With r²SCAN+rVV10, we obtain for the reaction O-[C4H12NSi]* + Zr(NMe2)4 → O-Zr(NMe2)3* + [C4H12NSi]NMe2 (Zr(NMe2)4 = tetrakis(dimethylamido)zirconium) at a full inhibitor layer of bis(dimethylamino)dimethylsilane (bound by SiMe2(NMe2)2 + H* → SiC4H12N* + C2H7N; 2.1 per nm²) on a-SiO2 (4.1 OH/nm²) (1.45 nm² cell) (remark: an unconfirmed saddle; one patch of a glass that a learned potential made; the slab has a lower form) a Bader charge on the reacting O atom in the transition state of -1.68 e, a Bader charge on the reacting Si atom in the transition state of 3.04 e, a Bader charge on the reacting Zr atom in the transition state of 2.38 e and a Bader charge on the reacting N atom in the transition state of -1.23 e.
Calculations on the reaction [C4H7O2]* + Mo(CO)6 → [C4H7O2]Mo(CO)5* + CO at a full inhibitor layer of butanoic acid (bound by nPrCOOH + OH* → C4H7O2* + H2O; 4.5 per nm²) on a-Al2O3 (7.2 OH/nm²) (1.11 nm² cell) with r²SCAN+rVV10 (remark: one patch of a glass that a learned potential made; the slab has a lower form) yield a Bader charge on the reacting O atom in the transition state of -1.25 e, a Bader charge on the reacting Mo atom in the transition state of 1.46 e and a Bader charge on the reacting C atom in the transition state of 1.15 e.
Calculations on the reaction O-H* + HfCp(NMe2)3 → O-Hf(C5H5)(NMe2)2* + HNMe2 (HfCp(NMe2)3 = (cyclopentadienyl)tris(dimethylamido)hafnium) on hydroxylated m-ZrO2(-111) with 4.5 bridging OH/nm² (1.33 nm² cell) with r²SCAN+rVV10 yield a Bader charge on the reacting O atom in the transition state of -1.31 e, a Bader charge on the reacting H atom in the transition state of 0.58 e, a Bader charge on the reacting Hf atom in the transition state of 2.43 e and a Bader charge on the reacting N atom in the transition state of -1.23 e.
Calculations on the reaction O-H* + Hf(MeCp)2Me2 → O-Hf(MeCp)Me2* + MeCpH (Hf(MeCp)2Me2 = dimethylbis(methylcyclopentadienyl)hafnium) at a full inhibitor layer of bis(dimethylamino)dimethylsilane (bound by SiMe2(NMe2)2 + H* → SiC4H12N* + C2H7N; 1.7 per nm²) on a-HfO2 (6.7 OH/nm²) (1.19 nm² cell) with r²SCAN+rVV10 (remark: a surface atom is drawn up, over an unknown barrier; an unconfirmed saddle; one patch of a glass that a learned potential made) yield a Bader charge on the reacting O atom in the transition state of -1.30 e, a Bader charge on the reacting H atom in the transition state of 0.40 e, a Bader charge on the reacting Hf atom in the transition state of 2.31 e and a Bader charge on the reacting C atom in the transition state of -0.20 e.
Calculations on the reaction Hf(NO3)4 → HfN4O12* (with its ring open) at a full inhibitor layer of acetic acid (bound by AcOH → C2H3O2* + ½ H2; 7.4 per nm²) on bare W(110) (1.48 nm² cell) with r²SCAN+rVV10 (remark: an unconfirmed saddle; its electronic state is in doubt; other bonds change too; the inhibitors move aside, over an unknown barrier) yield a Bader charge on the reacting O atom in the transition state of -0.85 e and a Bader charge on the reacting N atom in the transition state of 0.30 e.